DFT results

ZnFeRuY₂ (Imm2, no. 44)
functional: r²SCAN
density: 6.724 g/cm³
mean distance to the nearest neighbour: 2.657 Å
lattice constant a: 4.240 Å
lattice constant b: 8.513 Å
lattice constant c: 5.475 Å
mean distance from the Fe site to its 10 nearest neighbours: 2.859 Å

CSi5 (P3m1)
functional: PBEsol
density: 2.545 g/cm³
mean distance to the nearest neighbour: 2.125 Å
lattice constant a: 3.572 Å
lattice constant c: 9.001 Å
mean distance from the C site to its 4 nearest neighbours: 2.076 Å

full-Heusler NbFe2Ga (Fm-3m)
functional: PBEsol
density: 9.139 g/cm³
mean distance to the nearest neighbour: 2.530 Å
lattice constant a: 5.842 Å
mean distance from the Nb site to its 8 nearest neighbours: 2.530 Å

ordered Sr₀.₅Ca₀.₅La₂InN (I4/mmm, no. 139)
functional: r²SCAN
density: 5.808 g/cm³
mean distance to the nearest neighbour: 2.757 Å
lattice constant a: 7.259 Å
lattice constant c: 10.21 Å
mean distance from Sr to its 2 nearest neighbours: 2.626 Å
mean distance from Ca to its 2 nearest neighbours: 2.479 Å

GaAgPdHf (F4̄3m, no. 216)
functional: r²SCAN
density: 11.42 g/cm³
mean distance to the nearest neighbour: 2.795 Å
lattice constant a: 6.455 Å
mean distance from the Ag site to its 8 nearest neighbours: 2.795 Å

CuVAs (P4/nmm, no. 129)
functional: r²SCAN
density: 7.394 g/cm³
mean distance to the nearest neighbour: 2.494 Å
lattice constant a: 3.707 Å
lattice constant c: 6.189 Å
mean distance from the Cu site to its 9 nearest neighbours: 2.639 Å

In3AlGaSb5 (Cm)
functional: r²SCAN
density: 5.342 g/cm³
mean distance to the nearest neighbour: 2.716 Å
lattice constant a: 14.99 Å
lattice constant b: 4.521 Å
lattice constant c: 11.06 Å
β of the conventional cell: 119.5 °

Mg3ZnO4 (Pm-3m), +2% biaxial strain in the (001) plane
functional: r²SCAN
density: 4.362 g/cm³
mean distance to the nearest neighbour: 2.080 Å
shortest distance from O to its first shell of neighbours: 2.080 Å
longest distance from O to its first shell of neighbours: 2.151 Å
strain normal to the (001) plane: -1.396 %

Pt₂MnNb (I4/mmm, no. 139)
functional: r²SCAN
remark: not the ground state
density: 14.54 g/cm³
mean distance to the nearest neighbour: 2.787 Å
lattice constant a: 3.942 Å
lattice constant c: 7.910 Å
mean distance from the Nb site to its 12 nearest neighbours: 2.790 Å

Mg₃Sr₂O₅ (Immm, no. 71)
functional: PBEsol
density: 4.255 g/cm³
mean distance to the nearest neighbour: 2.135 Å
lattice constant a: 3.356 Å
lattice constant b: 4.107 Å
mean distance from the Mg site to its first shell of neighbours: 2.036 Å

ZnPdHfSi₂ (I4̄m2, no. 119)
functional: r²SCAN
density: 8.854 g/cm³
mean distance to the nearest neighbour: 2.455 Å
lattice constant a: 3.762 Å
lattice constant c: 10.77 Å
mean distance from the Zn site to its 8 nearest neighbours: 2.556 Å

ZnHg2S3 (Cc)
functional: r²SCAN
density: 6.597 g/cm³
mean distance to the nearest neighbour: 2.410 Å
lattice constant a: 7.012 Å
lattice constant b: 12.23 Å
lattice constant c: 6.988 Å
β of the conventional cell: 109.0 °

Cu₂TaMg (Pmmm, no. 47)
functional: PBEsol
density: 9.402 g/cm³
mean distance to the nearest neighbour: 2.703 Å
lattice constant a: 2.840 Å
lattice constant b: 2.879 Å
lattice constant c: 7.178 Å
mean distance from the Cu site to its 12 nearest neighbours: 2.756 Å

ordered Cd₀.₅Zn₀.₅Te (Pmn2₁, no. 31)
functional: r²SCAN
density: 5.658 g/cm³
mean distance to the nearest neighbour: 2.695 Å
lattice constant a: 4.452 Å
lattice constant b: 7.800 Å
lattice constant c: 7.320 Å
mean distance from the Te site to its 4 nearest neighbours: 2.746 Å

HfY₂LaO (P4/mmm, no. 123)
functional: r²SCAN
density: 7.198 g/cm³
mean distance to the nearest neighbour: 2.616 Å
lattice constant a: 4.737 Å
lattice constant c: 5.256 Å
mean distance from the Hf site to its 12 nearest neighbours: 3.475 Å

WSe₄ (P4/mcc, no. 124)
functional: r²SCAN
density: 7.312 g/cm³
mean distance to the nearest neighbour: 2.625 Å
lattice constant a: 6.019 Å
lattice constant c: 6.265 Å
mean distance from the W site to its 8 nearest neighbours: 2.625 Å